DFT results

compound	space group	functional	average Rh-site bond length (6 nearest neighbors) [Å]
Nb4Ni3Rh5	Pm, monoclinic	r²SCAN	2.546
Ba2LaRhO6	C2/m, monoclinic	r²SCAN	1.960